r²SCAN predicts that a neutral gold monovacancy (VAu) in PdAu₂Al₆ (C2/m) (45-atom host supercell, chemical potentials taken from the elemental phases) has a defect formation enthalpy ΔHf of 2.85 eV.
HSE06 gives a neutral indium monovacancy (VIn) (site 1 of 2) in In₃Ga₅As₈ (Fmm2) (32-atom host supercell, chemical potentials taken from the elemental phases) (remark: doubtful: it includes the strain energy of another functional's geometry) a defect formation enthalpy ΔHf of 3.99 eV.
r²SCAN+SOC gives a neutral Ta-on-W antisite (8-fold site) in TaW2Mo4 (I4mm) (35-atom cell, from the pure elements) a defect formation enthalpy ΔHf of -0.55 eV.
r²SCAN gives a neutral barium monovacancy (VBa) in Ba₂GeTe₅ (Cm) (32-atom host supercell, chemical potentials taken from the elemental phases) (remark: doubtful: it includes the strain energy of another functional's geometry) a defect formation enthalpy ΔHf of 4.97 eV.
r²SCAN+rVV10 gives a neutral antimony monovacancy (VSb) (8-fold site) in Ba₇Sb₄O (C2/m) (36-atom host supercell, chemical potentials taken from the elemental phases) (remark: doubtful: it includes the strain energy of another functional's geometry) a defect formation enthalpy ΔHf of 4.01 eV.
r²SCAN predicts that a neutral cobalt monovacancy (VCo) (site 2 of 5) in Fe₅Co₅PtNi (Imm2) (24-atom host supercell, chemical potentials taken from the elemental phases) has a defect formation enthalpy ΔHf of 1.61 eV.
PBEsol+D3(BJ) predicts that a neutral phosphorus monovacancy (VP) (next to 1 Al and 3 In) in InAl₃P₃As (R3m) (32-atom host supercell, chemical potentials taken from the elemental phases) (remark: doubtful: it includes the strain energy of another functional's geometry) has a defect formation enthalpy ΔHf of 2.65 eV.
MACE-MPA-0 (machine-learned potential) gives a neutral O vacancy (site 3 of 3) in Sr2AlBiO6 (P21/c) (40-atom cell, from the pure elements) a defect formation enthalpy ΔHf of 1.49 eV.